First-principles data

DFT-r2SCAN run on Σ7 (21-30)[0001] symmetric tilt grain boundary in hcp Ru finished: shortest Ru–Ru interatomic distance = 2.38 Å